Simulation summary

We ran r²SCAN+rVV10 on the etch step (*Si)2(*SiH)CH + F2(g) → (*Si)(*SiH)CHF + *SiF (F2 breaking the C-Si back bond; C in place of the reacting Si atom) on (2×1) Si(100) with one hydrogen atom chemisorbed on each atom of the surface dimers (1.18 nm² cell) and found that its product C-F bond length (new bond) is 1.39 angstrom and its product Si-F bond length (new bond) is 1.62 angstrom.